According to DFT-HSE06, substitutional Li on the Sr site (LiSr) in double perovskite Sr2ZnWO6 (space group P2_1/c, #14) (remark: The perfect crystal gains by a distortion that a defect or a carrier set off in another calculation, so it is probably unstable at 0 K, and these numbers are for the undistorted form) has a (+/-) defect level above the top of the valence band of 0.98 eV and a (+/-) defect level below the bottom of the conduction band of 3.60 eV.
According to DD-RSH-CAM, an O self-interstitial (O(i)) in tetragonal ErPO4 (remark: 4f levels left out) has a (+/0) defect level above the top of the valence band of 2.34 eV, a (+/0) defect level below the bottom of the conduction band of 7.78 eV, a (0/-) defect level above the top of the valence band of 5.51 eV, a (0/-) defect level below the bottom of the conduction band of 4.61 eV, a (-/2-) defect level above the top of the valence band of 5.81 eV and a (-/2-) defect level below the bottom of the conduction band of 4.31 eV.
According to PBE0, the Al-O pair (Al(Si)–O(i)) in β-Si3N4 (remark: the host may rearrange around Al_Si–O_i(-3)) has a (-/3-) defect level above the top of the valence band of 3.37 eV.
According to DFT-HSE06, the F-Y pair (FO–YZr) in zircon-type ZrSiO4 (remark: the host may rearrange around F_O–Y_Zr(-2)) has a (0/2-) defect level above the top of the valence band of 5.76 eV and a (0/2-) defect level below the bottom of the conduction band of 0.70 eV.
At the DD-RSH-CAM level, H at an interstitial site (H(i)) in thoreaulite (SnTa2O6) shows a (+/-) defect level above the top of the valence band of 2.77 eV and a (+/-) defect level below the bottom of the conduction band of 0.72 eV.
According to r2SCAN+rVV10 with HSE06 band edges, a vacancy on the Cs sublattice (VCs) in CsYCdSe3 (space group Cmcm, #63) (remark: further charges may be stable) has a (0/-) defect level above the top of the valence band of 0.48 eV and a (0/-) defect level below the bottom of the conduction band of 2.66 eV.
At the DFT-HSE06 level, Ba on Mg's site in Ba3MgNb2O9 (space group P-3m1) shows a (2+/0) defect level above the top of the valence band of 1.44 eV and a (2+/0) defect level below the bottom of the conduction band of 2.84 eV.
According to r2SCAN+rVV10 with HSE06 band edges, substitutional Br on the Te site (BrTe) in BaTe2 (space group I4/mcm, #140) has a (+/0) defect level above the top of the valence band of 0.01 eV, a (+/0) defect level below the bottom of the conduction band of 1.11 eV, a (0/-) defect level above the top of the valence band of 0.27 eV and a (0/-) defect level below the bottom of the conduction band of 0.85 eV.
According to DFT-HSE06, substitutional O on the P site (OP) in Zn2SnSiP4 (space group I-4, #82) (remark: further charges may be stable) has a (+/-) defect level above the top of the valence band of 1.13 eV and a (+/-) defect level below the bottom of the conduction band of 0.82 eV.
According to r2SCAN with HSE06 band edges, S on In's site in Ag2InBS4 (space group I-4) (remark: further charges may be stable) has a (0/-) defect level above the top of the valence band of 0.73 eV, a (0/-) defect level below the bottom of the conduction band of 1.42 eV, a (-/3-) defect level above the top of the valence band of 1.66 eV and a (-/3-) defect level below the bottom of the conduction band of 0.49 eV.
At the DFT-HSE06 level, the Cl-vacancy pair (ClO–VAl) in alpha-Al2O3 (space group R-3c, #167) (remark: Cl_O–v_Al can rearrange into a lower defect) shows a (+/0) defect level above the top of the valence band of 1.31 eV, a (+/0) defect level below the bottom of the conduction band of 6.79 eV, a (0/-) defect level above the top of the valence band of 1.71 eV, a (0/-) defect level below the bottom of the conduction band of 6.40 eV, a (-/2-) defect level above the top of the valence band of 2.06 eV and a (-/2-) defect level below the bottom of the conduction band of 6.04 eV.
At the DFT-HSE06 level, substitutional Zr on the Y site (ZrY) in 2H-YCuO2 (space group P6_3/mmc, #194) shows a (+/-) defect level above the top of the valence band of 2.92 eV and a (+/-) defect level below the bottom of the conduction band of 1.03 eV.
At the r2SCAN with HSE06 band edges level, H at an interstitial site (H(i)) in AgHg2GaS4 (space group I-42m, #121) shows a (+/0) defect level above the top of the valence band of 1.18 eV and a (+/0) defect level below the bottom of the conduction band of 0.01 eV.
At the DD-RSH-CAM level, N on B's site in Mg3BN3 (space group P4/mmm) shows a (0/-) defect level above the top of the valence band of 1.62 eV, a (0/-) defect level below the bottom of the conduction band of 0.25 eV, a (-/2-) defect level above the top of the valence band of 1.66 eV and a (-/2-) defect level below the bottom of the conduction band of 0.21 eV.
According to DFT-HSE06, a vacancy on the Ba sublattice (VBa) in BaCa2MgSi2O8 (space group P-3, #147) (remark: further charges may be stable) has a (2+/0) defect level above the top of the valence band of 0.34 eV, a (2+/0) defect level below the bottom of the conduction band of 6.60 eV, a (0/-) defect level above the top of the valence band of 1.08 eV, a (0/-) defect level below the bottom of the conduction band of 5.85 eV, a (-/2-) defect level above the top of the valence band of 1.12 eV and a (-/2-) defect level below the bottom of the conduction band of 5.82 eV.
According to DFT-r2SCAN, the Ge-Ti pair (GeSi–TiSi) in 4H-SiC (space group P6_3mc, #186) has a (0/-) defect level above the top of the valence band of 2.77 eV.